{"compound": "monoclinic Sb₅O₇I", "space_group": "P2₁/c", "method": "r²SCAN+rVV10 shifted to the HSE06 gap", "direct-transition absorption onset at α = 1 × 10⁴ cm⁻¹ [eV]": 3.73, "calculated absorption threshold measured from the band-gap energy [eV]": 0.16, "direct-transition absorption onset at α = 10 × 10⁴ cm⁻¹ [eV]": 3.99, "α_dir(589 nm) [per μm]": 0.00, "ideal PCE at 0.5 μm absorber thickness (direct transitions only) [%]": 0.5}
{"compound": "BaSr2WN4", "space_group": "Pbca", "method": "r²SCAN shifted to the HSE06 gap", "direct-transition absorption onset at α = 1 × 10⁴ cm⁻¹ [eV]": 3.47, "calculated absorption threshold measured from the band-gap energy [eV]": 0.09, "direct-transition absorption onset at α = 10 × 10⁴ cm⁻¹ [eV]": 3.67, "α_dir(589 nm) [per μm]": 0.00, "ideal PCE at 0.5 μm absorber thickness (direct transitions only) [%]": 1.4}
{"compound": "tetragonal AlCuS₂", "space_group": "P4̄m2", "method": "r²SCAN shifted to the HSE06 gap", "direct-transition absorption onset at α = 1 × 10⁴ cm⁻¹ [eV]": 2.90, "calculated absorption threshold measured from the band-gap energy [eV]": 0.13, "direct-transition absorption onset at α = 10 × 10⁴ cm⁻¹ [eV]": 4.20, "α_dir(589 nm) [per μm]": 0.00, "ideal PCE at 0.5 μm absorber thickness (direct transitions only) [%]": 5.3}
{"compound": "HoMnTeO6", "space_group": "C2/c", "method": "r²SCAN+U shifted to the HSE06 gap", "remark": "4f levels left out", "direct-transition absorption onset at α = 1 × 10⁴ cm⁻¹ [eV]": 3.20, "calculated absorption threshold measured from the band-gap energy [eV]": 0.02, "direct-transition absorption onset at α = 10 × 10⁴ cm⁻¹ [eV]": 4.63, "α_dir(589 nm) [per μm]": 0.00, "ideal PCE at 0.5 μm absorber thickness (direct transitions only) [%]": 1.0}
{"compound": "rhombohedral Al₂CaAs₂O₇", "space_group": "R32", "method": "r²SCAN shifted to the HSE06 gap", "direct-transition absorption onset at α = 1 × 10⁴ cm⁻¹ [eV]": 5.66, "calculated absorption threshold measured from the band-gap energy [eV]": 0.12, "direct-transition absorption onset at α = 10 × 10⁴ cm⁻¹ [eV]": 5.67, "α_dir(589 nm) [per μm]": 0.00, "ideal PCE at 0.5 μm absorber thickness (direct transitions only) [%]": 0.0}
{"compound": "trigonal MnCd₂Rb₃Cl₉", "space_group": "P3̄m1", "method": "r²SCAN+U+rVV10 shifted to the HSE06 gap", "direct-transition absorption onset at α = 1 × 10⁴ cm⁻¹ [eV]": 4.43, "calculated absorption threshold measured from the band-gap energy [eV]": 1.29, "direct-transition absorption onset at α = 10 × 10⁴ cm⁻¹ [eV]": 5.10, "α_dir(589 nm) [per μm]": 0.00, "ideal PCE at 0.5 μm absorber thickness (direct transitions only) [%]": 0.1}
{"compound": "monoclinic MnNi₂Br₆", "space_group": "C2/m", "method": "r²SCAN+U+rVV10 shifted to the HSE06 gap", "direct-transition absorption onset at α = 1 × 10⁴ cm⁻¹ [eV]": 3.32, "calculated absorption threshold measured from the band-gap energy [eV]": 0.27, "direct-transition absorption onset at α = 10 × 10⁴ cm⁻¹ [eV]": 3.98, "α_dir(589 nm) [per μm]": 0.00, "ideal PCE at 0.5 μm absorber thickness (direct transitions only) [%]": 2.0}
{"compound": "CuC10N2H8Cl4", "space_group": "P-1", "method": "r²SCAN+rVV10 shifted to the HSE06 gap", "direct-transition absorption onset at α = 1 × 10⁴ cm⁻¹ [eV]": 3.48, "calculated absorption threshold measured from the band-gap energy [eV]": 0.01, "direct-transition absorption onset at α = 10 × 10⁴ cm⁻¹ [eV]": 5.05, "α_dir(589 nm) [per μm]": 0.00, "ideal PCE at 0.5 μm absorber thickness (direct transitions only) [%]": 0.6}